compound & space group & system & method & thermoelectric power at 900 K and a carrier density of 1e+18 cm⁻³ [μV K⁻¹] & thermoelectric power at 900 K and a carrier density of 1e+19 cm⁻³ [μV K⁻¹] & thermoelectric power at 900 K and a carrier density of 1e+20 cm⁻³ [μV K⁻¹] & thermoelectric power at 900 K and a carrier density of 1e+21 cm⁻³ [μV K⁻¹] \\
\hline
magnesium hexafluorogermanate (MgGeF6) & #148 & electron carriers & r2SCAN + spin-orbit coupling & -582 & -385 & -196 & -61 \\